Simulation summary

bare ruthenium(0001), reaction Hf(NMe2)4 → Hf(NMe2)3* + NMe2* (Hf(NMe2)4 = tetrakis(dimethylamido)hafnium) at a full inhibitor layer of bis(dimethylamino)dimethylsilane (bound by SiMe2(NMe2)2 → SiC6H17N2* + ½ H2; 1.9 per nm²), cell footprint 1.57 nm² by optB88-vdW//r2SCAN+rVV10 (remark: not checked against measurements; from a constrained structure, not a true saddle; the inhibitors move aside, over an unknown barrier) → ETS relative to the separated reactants 1.74 eV, transition-state energy relative to the adsorbed state 2.62 eV, ΔETS = ETS(with inhibitor) − ETS(without inhibitor), best site on each surface 4.30 eV
H⁻ + GaO⁺ ion-pair channel of gas-phase Ga(O)H under electron impact by CCSD(T)//ωB97X-D3(BJ) (remark: not checked against measurements) → thermodynamic threshold energy at 0 K 12.40 eV
indium gallium zinc oxide (#10), Ga–Zn complex (Ga_{Zn}–Zn_{Ga}), Ga and Zn ordered in rows, charge +1, spin 1/2, about C1 symmetry, nucleus: O with 1 Zn at 1.97 Å and 3 In at 2.17 to 2.19 Å, 2.92 Å from the atom with the most spin by HSE06 → smallest-magnitude principal value of the ¹⁷O hyperfine tensor 1.85 MHz, intermediate-magnitude principal value of the ¹⁷O hyperfine tensor 2.01 MHz, largest-magnitude principal value of the ¹⁷O hyperfine tensor -15.1 MHz, core contribution to the ¹⁷O Fermi contact term 4.68 MHz
bare copper(111), reaction thiophene → C4H4S* (with its ring open), cell footprint 0.88 nm² by optB88-vdW//r2SCAN+rVV10 (remark: r2SCAN+rVV10 missed its lab check on barriers) → transition-state energy relative to the adsorbed state 0.98 eV, ETS relative to the separated reactants 0.34 eV
amorphous In-Ga-Zn oxide (In:Ga:Zn = 3:1:2), O atom (bonded to 1 In, 1 Ga and 2 Zn; 3.41 Å from the defect) at an O vacancy holding one H (charge +1; as H on metal; the missing O was bonded to 3 In and 1 Ga; nearest metals In at 2.0 Å, In at 2.2 Å, In at 2.3 Å, Ga at 2.8 Å and Zn at 3.2 Å) by r²SCAN (remark: such values missed their lab check; a learned potential made the glass) → ¹⁷O C_Q -3.54 MHz, asymmetry parameter of the nuclear quadrupole interaction 0.80
dissociative (e,2e) reaction of gas-phase SbOF₃ leading to neutral SbOF₂ and the F⁺ ion by ωB97M-V//ωB97X-D3(BJ) (remark: not checked against measurements; unsure, as CCSD(T) disagrees) → thermodynamic threshold energy at 0 K 20.97 eV
gas-phase reaction Mg(NiPr2)2 → Mg(NiPr2) + NiPr2 by CCSD(T)//PBE0-D3(BJ) (remark: not checked against measurements) → bond dissociation enthalpy, ΔH_298 312.2 kJ mol⁻¹
amorphous In-Ga-Zn oxide (In:Ga:Zn = 5:1:3), O atom (neighbours In at 2.11 Å (which has 5 O), In at 2.14 Å (5 O), In at 2.14 Å (5 O); 2.38 Å from the defect) at an O vacancy (charge +1; the missing O was bonded to 3 In and 1 Zn; nearest metals Zn at 1.8 Å, In at 2.1 Å, In at 2.2 Å, In at 2.8 Å and Zn at 3.0 Å) by LAK on r2SCAN geometries (remark: a learned potential made the glass; it may ionize in a larger cell; this form is never the stable one in HSE06) → s-orbital spin population in the atom's PAW sphere 0.007 electrons, α minus β p-electron population in the atom's PAW sphere 0.034 electrons
anatase cell of 8 TiO₂ units in which bismuth replaces 1 of the titanium atoms and fluorine replaces 1 of the oxygen atoms, most stable arrangement identified, unstressed, Cm (No. 8), ideal anatase frame with a ≤ b, mechanically clamped monodomain at 0 K by r2SCAN+rVV10 with PBEsol's Born charges and ε∞ (remark: this method missed its lab check; functionals give different space groups; the cell is polar, so this may be a frozen ferroelectric's response) → b-axis large-signal dielectric constant κ for a ±1 MV/cm field swing 106, induced polarisation along the b axis at 1 MV/cm 9.32 μC/cm², b-axis energy storage density (ESD) at 1 MV/cm 3.80 J/cm³
gas-phase AlCl₃(PH₃) fragmentation yielding AlCl₃ and PH₃ by PBE0-D3(BJ)//ωB97X-D3(BJ) (remark: not checked against measurements) → bond dissociation energy D_0 0.87 eV
a-InGaZnO (In:Ga:Zn = 2:1:1), O atom (bonded to 1 In, 1 Ga and 1 Zn; 2.88 Å from the defect) at interstitial H (charge -1; as H on metal; nearest metals In at 1.8 Å, Zn at 1.9 Å, Zn at 1.9 Å, Zn at 2.3 Å and Ga at 3.2 Å) by r²SCAN (remark: not checked against measurements; a learned potential made the glass; usually not the lowest form at this charge; without the cell's charged background, about 0.2 eV higher per unit of positive charge; with the core hole its sign may differ) → initial-state oxygen 1s core-electron binding energy minus its mean value in the film without defects -0.09 eV, ΔEB(O 1s, initial state) with respect to the same site in the defect-free cell 0.07 eV
boron nitride (#216), Si solute atom at an B lattice site, coherent TB on (111),, rotational twin, charge state +1 by HSE06 on r2SCAN geometries (remark: not checked against measurements) → dopant segregation energy at the site closest to the fault plane, taken from the side of the polar fault with the lower dopant energy, negative values meaning segregation is favored -0.027 eV, dopant segregation energy at the most favorable site near the fault, taken from the side of the polar fault with the lower dopant energy, negative values meaning segregation is favored -0.128 eV
α-aluminum(III) oxide (#167), Ir interstitial, charge -1, atom: Al with 5 O at 1.75 to 2.25 Å and 1 Ir at 2.20 Å, 2.2 Å from the defect by r²SCAN → net Bader charge on Al in the ground state 2.43 e, shift in the QTAIM atomic charge of Al from its value in the defect-free crystal -0.08 e
gamma-TiCu (P4/nmm) by PBEsol (remark: not checked against measurements) → Fermi surface area (both spin channels included) 28.9 Å⁻², mean Fermi velocity vF 4.24 ×10⁵ m/s, N(EF) 0.610 states/(eV atom)
4H-SiC (P63mc), C on Si's site next to N on C's site, 4H polytype, charge +1, Cs symmetry, local vibrational mode: the 3rd highest of 3, mostly of atoms other than the defect's C and N, in a phonon gap by PBEsol at r2SCAN's lattice (remark: its lab check passed, but had no case like this) → harmonic vibrational frequency 639 cm^-1
H/Ge(100)-(2×1) with H-Ge-Ge-H dimers, etch step (*Ge)GeF3 + HF(g) + H2O(g) → *GeH + GeF4(g) + H2O(g) (HF breaking the last Ge-Ge back bond, with H2O as the proton's relay; once the site has reacted with 2 HF), computational cell spanning 1.28 nm² in the surface plane by HSE06-D3(BJ)//r2SCAN+rVV10 (remark: not checked against measurements; may include the relief of strain in an etched pit) → ΣE(isolated products) − ΣE(isolated reactants) 0.54 eV, reaction energy before product desorption (relative to isolated reactants) 0.31 eV, E(both gaseous products desorbed) − E(both adsorbed) 0.22 eV
gaseous MnMe(CO)4, name: tetracarbonyl(methyl)manganese by ωB97X-D3(BJ) → zero-point energy EZP 1.910 eV
monoclinic hafnium(IV) oxide (#14), In–vacancy complex (In_{Hf}–V_{O}), charge -2, spin 1/2, on the O site with 3 Hf at a mean 2.08 Å, about C1 symmetry, nucleus: Hf with 7 O at 2.04 to 2.26 Å, 5.8 Å from the atom with the most spin by PBEsol on HSE06 geometries → N↑ − N↓ in the atom's Voronoi cell 0.011 electrons
aqueous cleavage of the Si-Si bond of SiH3-SiH3 (a cluster model of silicon) by water, in neat water with 3 additional explicit waters, direct route without adduct formation by PBE0-D3(BJ)/SMD//B3LYP-D4 (remark: this method missed its lab check; in ωB97M-V/SMD it lies below a neighboring minimum, so is no barrier from that side) → G_rel of the 2nd TS (2 H transfers, T = 25 °C, zero at isolated reactants) 101.7 kJ mol⁻¹
one Cr atom on a free-standing graphene membrane with a F-terminated nanopore made by removing one six-membered ring, with 6 rim atoms bearing one F each, adsorption minimum, periodically repeated 72-atom sheet by r2SCAN+rVV10 → adatom-side work function 3.62 eV
one In atom on free-standing monolayer 1H-MoSe2 with one Se vacancy in the upper face, at the transition state for passing through by r2SCAN+rVV10 → energy penalty for distorting the sheet 5.57 eV
the reaction SiHCl3* → SiCl3* + H* on Si/Ti-terminated C54-TiSi2(131) (axes a < b < c) by r2SCAN+rVV10//rev-vdW-DF2 (remark: not checked against measurements) → reaction energy with each species adsorbed separately -1.21 eV
gas-phase ion-pair formation e⁻ + Si(OMe)2(OtBu) → Si(OMe)(OtBu)⁺ + OCH3⁻ + e⁻ by PBE0-D3(BJ)//ωB97X-D3(BJ) (remark: not checked against measurements) → thermodynamic threshold energy at 0 K 9.48 eV
perovskite BiScO3, stress-free, space group R3c, pseudocubic axes a ≤ b ≤ c by LDA (remark: not checked against measurements) → mean interoctahedral B–X–B bond angle 148.5 degrees, maximum lattice angle deviation from 90° 0.6 degrees
bare tungsten(110), reaction [C2H5O]* + HfCp2Me2 → Me* + [C2H5O]Hf(C5H5)2Me (HfCp2Me2 = bis(cyclopentadienyl)dimethylhafnium) at a full inhibitor layer of ethanol (bound by EtOH → C2H5O* + ½ H2; 6.7 per nm²), less one molecule per cell,, cell footprint 1.48 nm² by rev-vdW-DF2//r2SCAN+rVV10 (remark: not checked against measurements; the reference layer relaxed to a lower form; the separated products may be too high) → ΔEr for non-interacting reactants going to non-interacting products 0.16 eV
cobalt disilicide (#225), freestanding 3.07-nm-thick (111)-oriented thin film, 30-atomic-layer slab, both surfaces Si-terminated, unrelaxed spacing of 0.77 Å to the subsurface Co layer, ordered N adlayer (8.2 atoms/nm²) on the top surface, T = 300 K, transport along [101̄] by RPBE on rescaled r2SCAN geometries (remark: not checked against measurements) → Sharvin conductance per unit width with EF shifted by -0.2 eV 30.1 G₀/nm, Sharvin conductance per unit width with EF shifted by -0.1 eV 28.7 G₀/nm, Sharvin conductance per unit width with EF shifted by +0.1 eV 25.6 G₀/nm, Sharvin conductance per unit width with EF shifted by +0.2 eV 23.6 G₀/nm
amorphous InGaO_x (In/Ga = 1/2), H atom (neighbours In at 1.93 Å (which has 4 O), In at 2.03 Å (4 O); nearest O at 2.77 and 2.79 Å) at an O vacancy holding one H (charge 0; as H on metal; the missing O was bonded to 2 In and 1 Ga; nearest metals In at 1.8 Å, Ga at 1.9 Å, In at 2.4 Å, Ga at 3.2 Å and Ga at 3.3 Å) by HSE06 on r2SCAN geometries (remark: not checked against measurements; a learned potential made the glass; it may ionize in a larger cell; this form is never the stable one in HSE06) → A_iso(¹H) 162 MHz, principal hyperfine parameter Aii of ¹H (smallest in magnitude) 152 MHz, ¹H hyperfine coupling tensor principal component (intermediate in magnitude) 155 MHz, ¹H A-tensor principal value (largest by absolute value) 179 MHz
Si(001)-2x1:H, reaction SiCl2(g) + H* → SiHCl2* (insertion in a surface bond) at a surface Si atom, cell cross-section 2.36 nm² parallel to the surface by r2SCAN+rVV10 → interatomic distance of the newly created Si-Si bond in the reaction product 2.35 Å, formed Si-H bond length in the final state (FS) 1.48 Å
HfZrO4 (Pc), Sr on Hf's site, polar orthorhombic phase, Hf and Zr in alternate (001) planes, charge -2, atom: Zr with 7 O at 1.99 to 2.36 Å, 3.7 Å from the defect by r2SCAN ΔSCF (remark: such values missed their lab check, which had only other elements) → EB(Zr 3d) − EB(Zr 3d, perfect crystal) -0.50 eV, initial-state component of the zirconium 3d XPS chemical shift, referenced to the defect-free host -0.53 eV, screening contribution to the Zr 3d binding-energy shift with respect to the pristine crystal 0.03 eV
clean GaAs(110) surface, Cl atom (bonded to Ga of the surface) of reacted SiCl4 (split into Cl3Si (on As) and Cl (on Ga)), coverage 0.74 × 10¹⁴ cm⁻² by r2SCAN on r2SCAN+rVV10 geometries (remark: other products may be lower) → Cl Bader charge (ground state) -0.61 e, Bader charge of Cl with the core hole (hole charge included) 0.06 e, adsorbate Bader electron gain in the core-hole state (overstates charge transfer) 0.25
AuSn2 (Pbca), r2SCAN structure, axes a < b < c by HSE06 → specific Sharvin conductance, (001) plane 0.230 ×10¹⁵ S/m², specific Sharvin conductance, (100) plane 0.300 ×10¹⁵ S/m², specific Sharvin conductance, (010) plane 0.298 ×10¹⁵ S/m², specific Sharvin conductance, (110) plane 0.301 ×10¹⁵ S/m², specific Sharvin conductance, (101) plane 0.291 ×10¹⁵ S/m², specific Sharvin conductance, (011) plane 0.283 ×10¹⁵ S/m²
gaseous Nb(OH), name: hydroxoniobium by ωB97X-D3(BJ) → net atomic charge of niobium in the Hirshfeld scheme 0.24 e, OH group charge (Hirshfeld) -0.24 e, integrated spin density on the Nb atom (Hirshfeld partitioning) 3.93, Hirshfeld fragment spin population ρ_spin of the hydroxo ligand 0.07